Within ωB97M-V//ωB97X-D3(BJ), the reactant complex of the gas-phase reaction CH3C(O)OH + cyclo[OSiH2OSiH2OSiH2OSiH2] → CH3C(O)OSiH2OSiH2OSiH2OSiH2OH (singlet; second reactant: a molecular model of a siloxane ring of four Si; surface modeled: silica) (remark: not checked against measurements) is found to have an enthalpy relative to the separated reactants at 298 K of -35.9 kJ/mol.
Within ωB97M-V//ωB97X-D3(BJ), the SiH(CH3)3···AlH2(CH3) product complex formed by gas-phase ligand exchange between Si(CH3)4 and AlH3 (spin singlet) (remark: not checked against measurements) is found to have an enthalpy relative to the separated reactants at 298 K of -33.3 kJ/mol.
Within ωB97M-V//ωB97X-D3(BJ), the reactant-side complex on the gas-phase pathway from MoCl5 + Si(NH2)4 to Mo(NHSi(NH2)3)Cl4 + HCl (doublet; second reactant: a molecular model of an amino group; surface modeled: silicon nitride) (remark: not checked against measurements) is found to have an enthalpy relative to the separated reactants at 298 K of -112.4 kJ/mol.
Within ωB97M-V//ωB97X-D3(BJ), the product complex of the gas-phase ligand exchange Ga(C2H5)3 + BH3 → GaH(C2H5)2 + BH2CH2CH3 (singlet) (remark: not checked against measurements) is found to have an enthalpy relative to the separated reactants at 298 K of -147.9 kJ/mol.
Within r2SCAN-D4//ωB97X-D3(BJ), the product complex for the gas-phase protonolysis reaction MoF6 + H2O2 → Mo(OOH)F5 + HF (spin singlet) (remark: not checked against measurements) is found to have an enthalpy relative to the separated reactants at 298 K of -49.4 kJ/mol.
the product complex of the gas-phase abstraction VCl4 + H → VCl3 + HCl (triplet) was studied in ωB97M-V//ωB97X-D3(BJ) (remark: not checked against measurements), where its enthalpy relative to the separated reactants at 298 K equals -227.5 kJ/mol.
Within r2SCAN-D4//ωB97X-D3(BJ), the complex of TiBr3 with SiBrCl3 produced in the gas-phase abstraction reaction between TiBr4 and SiCl3 (multiplicity: doublet) (remark: not checked against measurements) is found to have an enthalpy relative to the separated reactants at 298 K of -55.8 kJ/mol.
the reactant complex of the gas-phase reaction Hf(CH3O)3Cp + C6H5OH → Hf(OC6H5)(CH3O)3 + CpH (singlet; second reactant: a molecular model of a phenolic hydroxyl; surface modeled: an oxidised carbon mask, or a resist) was studied in ωB97M-V//ωB97X-D3(BJ) (remark: not checked against measurements), where its enthalpy relative to the separated reactants at 298 K equals -41.5 kJ/mol.
the reactant complex of the gas-phase abstraction Ir(EtCp)(cod) + H → Ir(cyclo[C(CHCH3)CHCHCHCH])(cod) + H2 (doublet; cod: 1,5-cyclooctadiene) was studied in PBE0-D3(BJ)//ωB97X-D3(BJ) (remark: not checked against measurements), where its enthalpy relative to the separated reactants at 298 K equals -1.2 kJ/mol.
the reactant complex of the gas-phase oxidative addition Ir(acac)(cod) + HI → IrH(acac)(cod)I (singlet; acac: acetylacetonate, cod: 1,5-cyclooctadiene) was studied in r2SCAN-D4//ωB97X-D3(BJ) (remark: not checked against measurements), where its enthalpy relative to the separated reactants at 298 K equals -69.7 kJ/mol.
the product complex of the gas-phase protolysis Rh(Me-amd)(CO)2 + CH3OH → Rh(CH3O)(CO)2 + HMe-amd (singlet; HMe-amd: N,N'-dimethylacetamidine, Me-amd: N,N'-dimethylacetamidinate) was studied in ωB97M-V//ωB97X-D3(BJ) (remark: not checked against measurements), where its enthalpy relative to the separated reactants at 298 K equals -42.4 kJ/mol.
the reactant complex of the gas-phase abstraction Pt(CH3)3Cp + H → Pt(CH2)(CH3)2Cp + H2 (doublet) was studied in PBE0-D3(BJ)//ωB97X-D3(BJ) (remark: not checked against measurements), where its enthalpy relative to the separated reactants at 298 K equals -0.4 kJ/mol.
Within PBE0-D3(BJ)//ωB97X-D3(BJ), the reactant complex of the gas-phase ligand exchange ZnCl2 + AlH(CH3)2 → ZnHCl + Al(CH3)2Cl (singlet) (remark: not checked against measurements) is found to have an enthalpy relative to the separated reactants at 298 K of -96.5 kJ/mol.
the reactant complex (RC) for the ligand-exchange reaction PtCl2(CO)2 + SiH2I2 → PtClI(CO)2 + SiH2ClI in the gas phase (spin singlet) was studied in PW6B95-D3(BJ)//ωB97X-D3(BJ) (remark: not checked against measurements), where its enthalpy relative to the separated reactants at 298 K equals -27.5 kJ/mol.
the product complex of the gas-phase protolysis TaF5 + HI → TaF4I + HF (singlet) was studied in PW6B95-D3(BJ)//ωB97X-D3(BJ) (remark: not checked against measurements), where its enthalpy relative to the separated reactants at 298 K equals 14.4 kJ/mol.
Within PW6B95-D3(BJ)//ωB97X-D3(BJ), the reactant complex of the gas-phase oxidative addition CoCp(CO) + H2O → CoHCp(OH)(CO) (S = 1) (remark: not checked against measurements) is found to have an enthalpy relative to the separated reactants at 298 K of -27.4 kJ/mol.
the post-reaction complex of the silylation Ir(CH2CHCH2)(CO)3 + SiH4 → Ir(SiH3)(CO)3 + CH3CHCH2 in the gas phase (spin singlet) was studied in r2SCAN-D4//ωB97X-D3(BJ) (remark: not checked against measurements), where its enthalpy relative to the separated reactants at 298 K equals -101.7 kJ/mol.
Within ωB97M-V//ωB97X-D3(BJ), the reactant complex of the gas-phase reaction MoOF4 + SiH(NH2)3 → MoH(OSi(NH2)3)F4 (singlet; second reactant: a molecular model of a hydride on nitride; surface modeled: silicon nitride) (remark: not checked against measurements) is found to have an enthalpy relative to the separated reactants at 298 K of -58.9 kJ/mol.
Within ωB97M-V//ωB97X-D3(BJ), the product complex of the gas-phase protolysis Rh(Me-amd)(CO)2 + HI → RhI(CO)2 + HMe-amd (singlet; HMe-amd: N,N'-dimethylacetamidine, Me-amd: N,N'-dimethylacetamidinate) (remark: not checked against measurements) is found to have an enthalpy relative to the separated reactants at 298 K of -167.0 kJ/mol.
Within PBE0-D3(BJ)//ωB97X-D3(BJ) (ωB97X-V for some structures), the encounter complex of Ni(CO)3 and HI en route to the oxidative-addition product NiHI(CO)3 in the gas phase (spin singlet) (remark: not checked against measurements) is found to have an enthalpy relative to the separated reactants at 298 K of -30.8 kJ/mol.
Within ωB97M-V//ωB97X-D3(BJ), the reactant complex of the gas-phase abstraction Ir(EtCp)(cod) + CH3 → Ir(cyclo[C(CH2CH2)CHCHCHCH])(cod) + CH4 (doublet; cod: 1,5-cyclooctadiene) (remark: not checked against measurements) is found to have an enthalpy relative to the separated reactants at 298 K of -2.1 kJ/mol.
Within PW6B95-D3(BJ)//ωB97X-D3(BJ), the product complex of the gas-phase reaction Si(OCH3)3(CH2CH2CH3) + SiF(OH)(OSiH3)2 → Si(OCH3)2(CH2CH2CH3)(OSiF(OSiH3)2) + CH3OH (singlet; second reactant: a molecular model of a silanol beside a fluoride; surface modeled: silica) (remark: not checked against measurements) is found to have an enthalpy relative to the separated reactants at 298 K of -74.2 kJ/mol.
Within r2SCAN-D4//ωB97X-D3(BJ), an intermediate of the gas-phase ligand exchange Al(CH3CH(CH3)O)(CH3)2 + SiH2Cl2 → Al(CH3)2Cl + SiH2ClOCH(CH3)2 (singlet, with both the old and the new bonds, off the path) (remark: not checked against measurements) is found to have an enthalpy relative to the separated reactants at 298 K of -61.9 kJ/mol.
the encounter complex of CuCl and N2H4 en route to the oxidative-addition product Cu(NH2)2Cl in the gas phase (spin singlet) was studied in r2SCAN-D4//ωB97X-D3(BJ) (remark: not checked against measurements), where its enthalpy relative to the separated reactants at 298 K equals -182.1 kJ/mol.